DFT results

## surface-fluorinated monoclinic HfO2(001) bearing 7.6 bridging fluorine atoms per square nanometer, F atom (bonded to C; one of 3 alike) of intact adsorbed CF4, coverage 0.95 per nm²
HSE06 ΔSCF on r²SCAN+rVV10 geometries results
remark: not checked against measurements; one of several forms of this termination; the surface is metastable, as it has a lower form
F 1s binding energy minus that of F bonded to C in gaseous CF4: -0.25 eV